Within HSE06@PBE, Sr2SCl2 in Ibam is found to have a computed band gap of 4.2 eV.

ZrHfC2O8 in I-4m2 (under an applied pressure of 1.5 GPa) was studied in PBE0@PBE, where its computed band gap equals 7.3 eV.

NaPO3 in R-3c ((0001) in-plane biaxial strain of +1.5%) was studied in DFT (LDA), where its computed band gap equals 3.4 eV.

Within PBE0@PBE, Mg3H4O5 in P-3m1 (-2% uniaxial strain along [1-100]) is found to have a computed band gap of 6.8 eV.

GaInP2 in Cm was studied in DFT (LDA), where its computed band gap equals 0.9 eV. Experimentally, GaInP2 (phase not stated) has a band gap of 1.83 eV (p-type).

Within HSEsol, Li5ZrP3 in C2/c is found to have a computed band gap of 1.5 eV.

Within DFT-r2SCAN, SnSTe in P3m1 (+2% uniaxial strain along [0001]) is found to have a computed band gap of 0.0 eV.

Within HSE06@PBE, In2Cd3SiO8 in Cm is found to have a computed band gap of 1.6 eV.